First-principles data

PBEsol+D3(BJ) predicts that tetragonal GeS2 (I-42d) (remark: doubtful: it relaxed to a cell whose proportions differ from the given one's by over 8%) has an electron effective mass m* of 0.56 m0.

SCAN predicts that hexagonal Bi2GeN (P63/mmc) (on the lattice of Sc2GeN) has a calculated bandgap energy of 0.00 eV.

SevenNet-l3i5 (machine-learned potential) gives monoclinic Mn3Cu11 (C2/m) a cell volume per atom of 12.3 A^3/atom.

r2SCAN predicts that tetragonal Ru2CoPtNi2 (P4mm) has a density of states N(E) averaged over approximately E_F ± 0.2 eV of 1.129 states/eV per atom, a spin polarization near the Fermi level of -8.36 % and a largest on-site spin moment of 1.998 μ_B.

PBEsol+DMFT gives tetragonal LaMnSb2 (P4/nmm) a largest persistent d-electron local moment in the paramagnet of 3.585 μ_B and a largest instantaneous d-electron local moment of 3.717 μ_B.

PBEsol gives monoclinic CsCrSb2S7 (C2) (spins up-up-down) a magnetic moment per atom of 0.09 μB per atom.

HSE06 gives monoclinic BiCrI6 (C2) (remark: doubtful: it includes the strain energy of another functional's geometry) an E_form of -0.67 eV atom⁻¹.

PET-OMat-S (machine-learned potential) predicts that monoclinic Ru2CuAl6 (C2/c) (-0.5% uniaxial strain along [010]) has a cell volume per atom of 16.7 A^3/atom.

HSE12 predicts that tetragonal Ti2MnFeIr2Al2 (P-4m2) (remark: doubtful: the cell isn't fully relaxed) has a magnetic moment per atom of 0.21 μB per atom.

r2SCAN predicts that monoclinic Ga2Si2S7 (C2/m) has an electron effective mass m* of 0.68 m0.

r2SCAN predicts that monoclinic Mg2PbGeO4 (Cm) has a calculated bandgap energy of 1.87 eV.

GFN1-xTB (tight binding) predicts that In4GaN5 (I-4) (+2.4% biaxial strain in the (001) plane) has a cell volume per atom of 16.7 A^3/atom.

LDA predicts that trigonal Ga5Al3Te3Se5 (P3m1) (at 1 GPa) has a calculated bandgap energy of 0.28 eV.

r2SCAN+D4 predicts that triclinic C8H6BrN3O2 (P-1) (at 2 GPa) has a calculated bandgap energy of 2.76 eV.

rSCAN predicts that pyrochlore Lu2Ru2O7 (remark: doubtful: it includes the strain energy of another functional's geometry) has an E_form of -2.46 eV atom⁻¹.

r2SCAN gives Bi2GeN2O2 (P-3m1) a cell volume per atom of 17.4 A^3/atom.